{"formula": "monoclinic ZnC₄H₄Se₄", "sg": "#5", "xc": "PBEsol", "Hill shear modulus [GPa]": 8.36, "E_Hill [GPa]": 21.45, "ν (Hill average)": 0.282, "longitudinal sound velocity v_l (polycrystalline) [km/s]": 3.012, "aggregate shear-wave velocity V_S [km/s]": 1.659}
{"formula": "TiVMoRuN2", "sg": "C2", "xc": "HSE06", "D(E) averaged from about 0.4 eV below to about 0.4 eV above E_F [states/eV per atom]": 0.410, "formation energy referenced to the Imm2 phases of Ti₂MoRuN₂ and V₂MoRuN₂ [meV per atom]": -8.289}
{"formula": "tetragonal ZrTiAs", "sg": "#139", "xc": "HSE06", "D(E) averaged from about 0.4 eV below to about 0.4 eV above E_F [states/eV per atom]": 0.424}
{"formula": "Sc2ZrAl6", "sg": "P6/mmm", "xc": "revTPSS", "formation energy from the elements [eV/atom]": -0.48}